DFT results

| Crystal | Symmetry | System | Functional | Remark | Result | observed |
|---|---|---|---|---|---|---|
| tetragonal YPbPS | P4/mmm, tetragonal | (110) facet, 8.6 Å thin film | DFT (PBEsol) | doubtful | DOS within ~0.2 eV of EF 0.089 states/eV per atom | - |
| NiCuSe2S2 | P2/m | - | DFT (PBE) | - | DOS within ~0.2 eV of EF 0.542 states/eV per atom | - |
| orthorhombic PdNiGe2 | Pmc2_1, orthorhombic | - | DFT-LDA | - | DOS within ~0.2 eV of EF 0.293 states/eV per atom | - |
| orthorhombic SrZrGaSb | Amm2, orthorhombic | (010) facet, 4.2 Å thin film | DFT (PBE) | doubtful | DOS within ~0.2 eV of EF 0.817 states/eV per atom | - |
| hexagonal PtAg | P-6m2, hexagonal | (11-20) facet, 4.2 Å thin film | PBEsol+SOC | - | DOS within ~0.2 eV of EF 0.895 states/eV per atom | - |
| heazlewoodite (nickel subsulfide) | - | - | DFT (PBE) | - | DOS within ~0.2 eV of EF 0.423 states/eV per atom | - |
| TiTaC2 | R-3m | (11-20) surface, 6.2 Å film | DFT (PBE) | - | DOS within ~0.2 eV of EF 0.582 states/eV per atom | - |
| NbRu2Al | Fm-3m | (110) surface, 6.6 Å film | PW91 | - | DOS within ~0.2 eV of EF 0.795 states/eV per atom | - |
| tetragonal PtNiGeSi | P4mm, tetragonal | (110) facet, 4.7 Å thin film | DFT (PBE) | - | DOS within ~0.2 eV of EF 0.307 states/eV per atom | - |
| orthorhombic dinickel germanide | Pnma, orthorhombic | (010) facet, 7.6 Å thin film | DFT-LDA | - | DOS within ~0.2 eV of EF 0.629 states/eV per atom | - |
| trigonal platinum diantimonide | P-3m1, trigonal | - | DFT (PBEsol) | - | DOS within ~0.2 eV of EF 0.554 states/eV per atom; average electron speed at the Fermi level 9.197 10⁵ m/s | - |
| Cu | - | (0001) film, about 10 Å thick | DFT (PBEsol) | - | DOS within ~0.2 eV of EF 0.356 states/eV per atom | - |
| NaCl-type scandium monosulfide | - | (001) facet, 10.3 Å thin film | DFT (PBE) | - | DOS within ~0.2 eV of EF 0.640 states/eV per atom | - |
| orthorhombic Ti9Se2 | Pbam, orthorhombic | (010) facet, 23.0 Å thin film | DFT (PBEsol) | - | DOS within ~0.2 eV of EF 1.229 states/eV per atom | - |
| monoclinic CoNiGeSi | P2_1/m, monoclinic | (001) facet, 5.8 Å thin film | DFT (PBEsol) | - | DOS within ~0.2 eV of EF 0.566 states/eV per atom | - |
| FeB-type lanthanum monosilicide | - | (001) facet, 5.9 Å thin film | PBE+D3(BJ) | - | DOS within ~0.2 eV of EF 0.815 states/eV per atom | - |
| fcc hafnium | - | (110) facet, 18.7 Å thin film | rSCAN | - | DOS within ~0.2 eV of EF 1.256 states/eV per atom | - |
| L10 NiFe | P4/mmm | - | DFT-LDA | - | DOS within ~0.2 eV of EF 0.670 states/eV per atom; average electron speed at the Fermi level 4.193 10⁵ m/s; spin polarisation in the vicinity of the Fermi level -12.71 %; highest spin magnetic moment among all atomic sites 2.338 μB | Fe0.5Ni0.5 (alloy, Fm-3m): ordered moment = 2.54 μB (single crystal, for Fe, 300 K, disordered, neutron scattering) |
| alpha′-CoFe | - | (110) facet, 5.9 Å thin film | DFT (PBEsol) | - | DOS within ~0.2 eV of EF 0.730 states/eV per atom; spin polarisation in the vicinity of the Fermi level -60.82 %; highest spin magnetic moment among all atomic sites 2.833 μB | - |
| δ-titanium nitride | - | (001) facet, 18.8 Å thin film | DFT (PBE) | - | DOS within ~0.2 eV of EF 0.387 states/eV per atom | - |
| hexagonal zirconium nitride | P6_3/mmc, hexagonal | (10-10) facet, 11.0 Å thin film | rVV10 | - | DOS within ~0.2 eV of EF 0.402 states/eV per atom | - |
| Pt2GeSi | Pmn21 | (100) surface, 3.6 Å film | DFT (PBEsol) | - | DOS within ~0.2 eV of EF 0.474 states/eV per atom | - |
| orthorhombic Ca2Ag7 | Cmcm, orthorhombic | (001) facet, 7.1 Å thin film | SCAN | - | DOS within ~0.2 eV of EF 0.283 states/eV per atom | - |
| pyrite-type silicon diphosphide | Pa-3, cubic | (001) facet, 8.5 Å thin film | DFT (PBEsol) | - | DOS within ~0.2 eV of EF 0.089 states/eV per atom | - |